Calculated properties

Antisite nitrogen on the oxygen sublattice (N_O) in sinoite (Si2N2O) (charge +1, Cs symmetry, atom: the defect's N, with 2 Si as neighbours) was studied in r²SCAN, where its Si–N–Si bond angle equals 159 deg.